At the r2SCAN+rVV10 with HSE06 band edges level, the CaP(101̄0)/HfPdSn(110) heterojunction shows a hole barrier from the film into the substrate of -0.39 eV and an electron barrier from the substrate into the film of 0.05 eV.

According to r2SCAN+rVV10, P4/mmm BaNb4O6(001) on F-43m ZnSe(110) has a shortest nearest-neighbour distance across the interface of 2.76 Å and a potential step due to the interface dipole of -1.63 eV.

According to r2SCAN+rVV10, CuPd(110)/LaScO₃(010) has an equilibrium interfacial distance d_0 of 1.89 Å.

According to r2SCAN+rVV10 with HSE06 band edges, monolayer antimonene on CoSi2(110) (remark: the sheet didn't stay whole; this method failed a lab check: a barrier's change between two contacts, against spectra) has an electron injection barrier of 0.91 eV and a hole injection barrier of 0.56 eV.